Calculated properties

DD-RSH-CAM with spin-orbit coupling run on K2Ga2GeAs4 in Ibam finished: computed energy by which the lowest direct gap exceeds the band gap with the DD-RSH-CAM functional = 0.00 eV
DD-RSH-CAM run on K2P3 in Fddd finished: computed energy by which the lowest direct gap exceeds the band gap with the DD-RSH-CAM functional = 0.00 eV
DD-RSH-CAM with spin-orbit coupling run on ZnAl2S4 in I-4 finished: computed energy by which the lowest direct gap exceeds the band gap with the DD-RSH-CAM functional = 0.03 eV
DD-RSH-CAM run on LiCaH3 in R-3c finished: computed energy by which the lowest direct gap exceeds the band gap with the DD-RSH-CAM functional = 0.03 eV
DD-RSH-CAM with spin-orbit coupling run on TlCdBr3 in Cmcm finished: computed energy by which the lowest direct gap exceeds the band gap with the DD-RSH-CAM functional = 0.10 eV
DD-RSH-CAM with spin-orbit coupling run on Na2GeP2S6 in P312 finished: computed energy by which the lowest direct gap exceeds the band gap with the DD-RSH-CAM functional = 0.32 eV
DD-RSH-CAM with spin-orbit coupling run on KBaAs in P63/mmc finished: computed energy by which the lowest direct gap exceeds the band gap with the DD-RSH-CAM functional = 0.13 eV
DD-RSH-CAM run on LiBePO4 in I-4 finished: computed energy by which the lowest direct gap exceeds the band gap with the DD-RSH-CAM functional = 0.48 eV